{"compound": "amorphous mixed oxide of indium, gallium and zinc in the atomic proportions 2:2:1", "system": "O atom (bonded to 2 In and 1 Ga; 1.73 Å from the defect) at interstitial H (charge +1; as a hydroxyl; nearest metals Ga at 2.2 Å, Ga at 2.5 Å, Ga at 2.7 Å, In at 2.8 Å and Ga at 3.3 Å)", "method": "HSE06 on r2SCAN geometries", "remark": "such values missed their lab check; a learned potential made the glass", "¹⁷O quadrupolar coupling constant C_Q [MHz]": 3.81}
{"compound": "amorphous In-Ga-Zn oxide (In:Ga:Zn = 3:1:2)", "system": "O atom (bonded to 2 In and 1 Ga; 2.60 Å from the defect) at an O vacancy (charge 0; the missing O was bonded to 2 In, 1 Ga and 1 Zn; nearest metals In at 1.5 Å, In at 1.7 Å, Ga at 2.3 Å, Zn at 2.9 Å and Ga at 3.4 Å)", "method": "HSE06 on r2SCAN geometries", "remark": "such values missed their lab check; a learned potential made the glass; includes a lasting rearrangement of the glass", "¹⁷O quadrupolar coupling constant C_Q [MHz]": 5.27}
{"compound": "TiN(111), with a full layer of O in the places of the next N, and H on one O in three, carrying the product of O-H* + RuO4 → O* and (RuO4·H)*", "system": "reaction RuO3(OH)* + H2 → RuHO3* + H2O, 0.93 nm² supercell", "method": "rev-vdW-DF2//r2SCAN+rVV10", "remark": "not checked against measurements; a higher saddle may lie on the way; the reference surface relaxed to a lower form", "E_TS relative to the separated reactants [eV]": 0.17}
{"compound": "B-ditantalum pentoxide", "system": "Cr_Ta defect", "method": "DD-RSH-CAM", "nearest-neighbour Cr–O distance, charge state +1 [Å]": 1.54, "chromium displacement from the lattice site in the +1 charge state [Å]": 0.12, "nearest-neighbour Cr–O distance, charge state 0 [Å]": 1.76, "chromium displacement from the lattice site in the 0 charge state [Å]": 0.18, "nearest-neighbour Cr–O distance, charge state -1 [Å]": 1.88, "chromium displacement from the lattice site in the -1 charge state [Å]": 0.16}